{"compound": "4H-SiC (P63mc) with Bi on 2.78% of the C sites (1.3×10²¹ cm⁻³)", "system": "periodic array of neutral dopants, site beside 4 Si (hexagonal), at the undoped r2SCAN lattice, site symmetry 3m, no spin-orbit coupling", "method": "HSE06 on r2SCAN geometries", "remark": "not checked against measurements; another form is close in energy, and other methods may prefer it; dopant states pin the Fermi level, so the carrier count is an estimate; the valence band edge is ill-defined", "calculated mean energy of the minority-spin Bi p level in the gap (above the valence band edge) [eV]": 0.070, "calculated bottom of the minority-spin Bi p level in the gap (above the valence band edge) [eV]": -0.040, "calculated top of the minority-spin Bi p level in the gap (above the valence band edge) [eV]": 0.110, "filling of the minority-spin Bi p level in the gap [%]": 100, "share on Bi of the minority-spin Bi p level in the gap [%]": 28}